Computed values

When Ir(PF3)4 adsorbed on Ir(111) with an P precoverage of 5.0 nm⁻² (1.61 nm² cell) is calculated with r²SCAN+rVV10//rev-vdW-DF2 (remark: the same calculation in rev-vdW-DF2 missed its lab check on clean surfaces), the formation energy taking Ir(s), HF(g), PH3(g) and H2(g) as the reference states is -9.63 eV.

We ran hybrid DFT (HSE06) on interstitial O near the interface of SiO2 on Si0.75Ge0.25(001) strained to Si (3.7 Å into the amorphous SiO2 from interface 2, bonded to 1 O + 1 Si at charge 0, bonded to 2 Si at charge -2, Fermi level at the VBM of Si0.75Ge0.25, against O2 molecules) (remark: one site in one model; not checked against measurements) and found that its defect formation energy in charge state 0 is 1.53 eV.